According to r²SCAN, a random alloy of Mg1.476Mn0.524Si [Fm-3m] has a mean Mg–Si NN distance of 2.71 Å and a mean Mn–Si NN distance of 2.65 Å.
At the r²SCAN level, a substitutionally disordered alloy of Ba3Ta3.75Nb1.25O15 [P4/mbm, No. 127] shows a mean Ta–O NN distance of 1.99 Å and a mean Nb–O NN distance of 2.00 Å.
According to r2SCAN+rVV10, a substitutionally disordered alloy of Hf0.15Mo0.85Se2 [R3m, No. 160] has a mean Mo–Se NN distance of 2.54 Å and a mean Hf–Se NN distance of 2.63 Å.
According to r²SCAN, a substitutionally disordered alloy of Ca2Ga1.5Al0.5O5 [Ima2, No. 46] has a mean Ga–O NN distance of 1.94 Å and a mean Al–O NN distance of 1.86 Å.
According to r²SCAN, a substitutionally disordered alloy of AgGaSe1.5S0.5 [I-42d, No. 122] has a mean Ag–S NN distance of 2.55 Å, a mean Ag–Se NN distance of 2.66 Å, a mean Ga–S NN distance of 2.31 Å and a mean Ga–Se NN distance of 2.42 Å.
At the r2SCAN+rVV10 level, a substitutionally disordered alloy of Hf0.15W0.85Se2 [P6_3/mmc, No. 194] shows a mean W–Se NN distance of 2.54 Å and a mean Hf–Se NN distance of 2.63 Å.
According to r2SCAN+rVV10, a substitutionally disordered alloy of B0.067In0.933As [F-43m, No. 216] has a mean In–As NN distance of 2.63 Å and a mean B–As NN distance of 2.17 Å.
At the r²SCAN level, a random alloy of Sr0.35Ca0.65WO4 [I41/a] shows a mean Sr–O NN distance of 2.56 Å and a mean Ca–O NN distance of 2.48 Å.
According to r2SCAN+rVV10, a substitutionally disordered alloy of La2Sb0.25Bi0.75 [I4/mmm, No. 139] has a mean La–Sb NN distance of 3.39 Å and a mean La–Bi NN distance of 3.42 Å.
According to r2SCAN+rVV10, a substitutionally disordered alloy of Ba0.257Sn0.743Te [Fm-3m, No. 225] has a mean Sn–Te NN distance of 3.24 Å and a mean Ba–Te NN distance of 3.41 Å.
According to r2SCAN+rVV10, a substitutionally disordered alloy of Sn0.244Pb0.756Se [Fm-3m, No. 225] has a mean Pb–Se NN distance of 3.07 Å and a mean Sn–Se NN distance of 3.02 Å.
At the r2SCAN+rVV10 level, a substitutionally disordered alloy of Cr0.375Cd0.625Se [P6_3mc, No. 186] shows a mean Cd–Se NN distance of 2.64 Å and a mean Cr–Se NN distance of 2.51 Å.
According to r2SCAN+rVV10, a substitutionally disordered alloy of As0.2Bi1.8Te3 [R-3m, No. 166] has a mean Bi–Te NN distance of 3.15 Å and a mean As–Te NN distance of 3.00 Å.
According to r2SCAN+U, a substitutionally disordered alloy of LaY0.625Ti0.375O3 [Pnma, No. 62] has a mean Ti–O NN distance of 2.10 Å and a mean Y–O NN distance of 2.24 Å.
According to r²SCAN, a random alloy of Cu2ZnSi0.375Ge0.625S4 [Pmn21] has a mean Si–S NN distance of 2.15 Å and a mean Ge–S NN distance of 2.25 Å.
At the r²SCAN level, a substitutionally disordered alloy of Mo0.062Sc0.938N [Fm-3m, No. 225] shows a mean Sc–N NN distance of 2.24 Å and a mean Mo–N NN distance of 2.22 Å.